Co3Si5 [C2/m], (111) surface, no spin / r2SCAN / work function: 5.0 eV
TiNiSi [P-62m], (20-21) surface plane / r2SCAN / work function: 4.4 eV
Mn<sub>2</sub>Fe<sub>5</sub>GaN<sub>8</sub> [I-4m2], (100) surface plane / r2SCAN / work function: 4.7 eV
AgNiO<sub>3</sub> [R-3], (01-12) surface plane / r2SCAN / work function: 6.0 eV
ScZrFe<sub>3</sub>Ge [P6<sub>3</sub>mc], (10-10) surface plane / r2SCAN / work function: 4.5 eV
Mn<sub>2</sub>Ir [I4/mmm], (102) surface plane / r2SCAN / work function: 4.5 eV
BaSrRuNbO<sub>6</sub> [F-43m], (110) surface plane / r2SCAN / work function: 4.2 eV
MoMn4C2 [C2/c], (310) surface / r2SCAN / work function: 4.0 eV
TiHg<sub>2</sub> [P6/mmm], (10-10) surface plane / r2SCAN+D4 / work function: 3.5 eV
ZrMn<sub>2</sub>Ru<sub>3</sub> [P-3m1], (0001) surface plane / r2SCAN / work function: 4.0 eV
MnRu<sub>3</sub> [Pmmn], (201) surface plane / r2SCAN / work function: 4.7 eV
RuRe2O6 [Pbcn], (310) surface / r2SCAN / work function: 5.4 eV
CoNi4Cu [Pmmm], (021) surface / r2SCAN / work function: 4.7 eV
Heusler Co<sub>2</sub>TiSn, (221) surface plane / PBEsol / work function: 4.0 eV
Cs<sub>3</sub>AgI<sub>2</sub> [Cmcm], (010) surface plane / r2SCAN / work function: 1.8 eV
Ti4Mo2Fe7 [R-3m], (11-26) surface / r2SCAN / work function: 4.0 eV